Computed values

Within r2SCAN and r2SCAN+rVV10, Au2SbS2 (space group C2/m) is found to have an ion-clamped dielectric constant of 9.61, an ionic dielectric constant of 2.14, an optical refractive index of 3.10, a birefringence of 0.204, a normal-incidence reflectivity from ε_∞ of 0.262 and an α_el of 21.4 Å³ per formula unit. Within DFT (r2SCAN), KGaH3BP2O10 (space group C2/c) (remark: has imaginary modes) is found to have an ion-clamped dielectric constant of 2.59, an optical refractive index of 1.61, a birefringence of 0.042, a normal-incidence reflectivity from ε_∞ of 0.055, an α_el of 15.3 Å³ per formula unit and a largest ω_LO among the polar modes of 3634 1/cm. La3Si2O7Cl3 (space group P21) was studied in DFT (r2SCAN), where its ion-clamped dielectric constant equals 3.59, its ionic dielectric constant equals 10.1, its optical refractive index equals 1.90, its birefringence equals 0.030, its normal-incidence reflectivity from ε_∞ equals 0.096 and its α_el equals 27.2 Å³ per formula unit. Within hybrid DFT (HSE06), Sr6N2Te3 (space group I4/mmm) is found to have an ion-clamped dielectric constant of 5.51, an optical refractive index of 2.35, a birefringence of 0.061, a normal-incidence reflectivity from ε_∞ of 0.162 and an α_el of 48.1 Å³ per formula unit. ferrous sulphite (space group Pnma) was studied in hybrid DFT (HSE06), where its ion-clamped dielectric constant equals 3.49, its optical refractive index equals 1.87, its birefringence equals 0.130, its normal-incidence reflectivity from ε_∞ equals 0.092 and its α_el equals 6.13 Å³ per formula unit. PtRhF6 (space group P-1) was studied in r2SCAN and HSE06, where its ion-clamped dielectric constant equals 3.86, its ionic dielectric constant equals 1.73, its optical refractive index equals 1.96, its birefringence equals 0.156, its normal-incidence reflectivity from ε_∞ equals 0.106 and its α_el equals 11.6 Å³ per formula unit. KZnP (space group P63/mmc) was studied in hybrid DFT (HSE06), where its ion-clamped dielectric constant equals 6.40, its optical refractive index equals 2.53, its birefringence equals 0.723, its normal-incidence reflectivity from ε_∞ equals 0.188 and its α_el equals 11.1 Å³ per formula unit. Within r2SCAN+U and HSE06, Dy2VO5 (space group P21/c) is found to have an ion-clamped dielectric constant of 3.97, an ionic dielectric constant of 12.0, an optical refractive index of 1.99, a birefringence of 0.134, a normal-incidence reflectivity from ε_∞ of 0.110 and an α_el of 12.8 Å³ per formula unit. Within DFT (r2SCAN), Ag3CrO4Cl (space group P4/nmm) (remark: has imaginary modes) is found to have an ion-clamped dielectric constant of 5.55, an optical refractive index of 2.36, a birefringence of 0.057, a normal-incidence reflectivity from ε_∞ of 0.163, an α_el of 20.5 Å³ per formula unit and a largest ω_LO among the polar modes of 917 1/cm. Within hybrid DFT (HSE06), sodium tetraphenylboron (space group I-42m) is found to have an ion-clamped dielectric constant of 2.74, an optical refractive index of 1.66, a birefringence of 0.061, a normal-incidence reflectivity from ε_∞ of 0.061 and an α_el of 40.1 Å³ per formula unit. Within hybrid DFT (HSE06), Sr2VO4Cl (space group Pbcm) is found to have an ion-clamped dielectric constant of 3.05, an optical refractive index of 1.75, a birefringence of 0.030, a normal-incidence reflectivity from ε_∞ of 0.074 and an α_el of 13.7 Å³ per formula unit. Within DFT (r2SCAN), LaNb3O9 (space group C2) is found to have an ion-clamped dielectric constant of 5.26, an ionic dielectric constant of 165, an optical refractive index of 2.29, a birefringence of 0.057, a normal-incidence reflectivity from ε_∞ of 0.154 and an α_el of 25.9 Å³ per formula unit. Cs2SeCl6 (space group Fm-3m) was studied in hybrid DFT (HSE06), where its ion-clamped dielectric constant equals 3.37, its optical refractive index equals 1.84, its birefringence equals 0.000, its normal-incidence reflectivity from ε_∞ equals 0.087 and its α_el equals 28.0 Å³ per formula unit. åkermanite-type Ba2CoGe2O7 was studied in hybrid DFT (HSE06), where its ion-clamped dielectric constant equals 3.05, its optical refractive index equals 1.75, its birefringence equals 0.004, its normal-incidence reflectivity from ε_∞ equals 0.074 and its α_el equals 19.0 Å³ per formula unit. BiMg2InO6 (space group R3) was studied in DFT (r2SCAN), where its ion-clamped dielectric constant equals 4.54, its ionic dielectric constant equals 7.24, its optical refractive index equals 2.13, its birefringence equals 0.017, its normal-incidence reflectivity from ε_∞ equals 0.130 and its α_el equals 15.2 Å³ per formula unit. Within hybrid DFT (HSE06), AgBS2 (space group C2/c) is found to have an ion-clamped dielectric constant of 5.50, an optical refractive index of 2.35, a birefringence of 0.234, a normal-incidence reflectivity from ε_∞ of 0.162 and an α_el of 10.6 Å³ per formula unit.